DFT results

Cs2Na2CdP2 (R-3m, No. 166) / DFT (PBEsol) / mean atomic volume: 35 A^3/atom